With a hydrogen-like model (on r²SCAN's band mass), we obtain for the hydrogen interstitial in orthorhombic InAlO3 [Pnma, No. 62] (remark: a hydrogen-like estimate) an interstitial H donor level below the CBM (DD-RSH-CAM) of 0.01 eV and a DD-RSH-CAM depth of the defect's deepest level from the nearer band edge of 0.01 eV.